{"compound": "rhombohedral BiLiO3", "space_group": "R-3, no. 148", "method": "SevenNet-l3i5 (machine-learned potential)", "volume [Å³ per atom]": 13.1}